Calculations on ordered GaP0.6As0.4 [C2] (under +3.38% shear between [010] and [001]) with PET-OMat-S (machine-learned potential) yield an energy relative to the unstrained cell of 4.294 meV/atom and a shear stress of 1.884 GPa.
Calculations on ordered Ga0.5Al1.5NAs [Cm] (-0.5% biaxial strain parallel to (010)) with PET-MAD-S 1.6 (machine-learned potential) yield an energy relative to the unstrained cell of 0.525 meV/atom and a mean in-plane stress, positive in tension of -1.066 GPa.
With BEEF-vdW, we obtain for rock-salt YN (-1% biaxial strain parallel to (111)) an energy relative to the unstrained cell of 3.508 meV/atom and a mean in-plane stress, positive in tension of -3.746 GPa.
Calculations on tetragonal W5Si3 (+1.6% (110) biaxial strain, out-of-plane dimension fixed) with r2SCAN (remark: doubtful) yield an energy relative to the unstrained cell of 14.60 meV/atom.
With SevenNet-0 (machine-learned potential), we obtain for Pb6Cd4Se4TeS5 [Pm] (-3% uniaxial strain along [100]) an energy relative to the unstrained cell of 2.840 meV/atom and a uniaxial stress, positive in tension of -1.117 GPa.
With PET-OMAD-S (machine-learned potential), we obtain for layered perovskite Nb2Sr2O7 [Cmc2_1] (-1.5% biaxial strain parallel to (001)) an energy relative to the unstrained cell of 3.454 meV/atom and a mean in-plane stress, positive in tension of -2.591 GPa.
Calculations on Al5Ti4Cu [P4/mmm] (under +1.5% shear between [001] and [110]) with EAM (force field) yield an energy relative to the unstrained cell of 0.370 meV/atom and a shear stress of 0.468 GPa.
Calculations on Pb3SnS4 [C2/c] (-1.5% uniaxial strain along [001]) with N12 yield an energy relative to the unstrained cell of 1.242 meV/atom and a uniaxial stress, positive in tension of -0.944 GPa.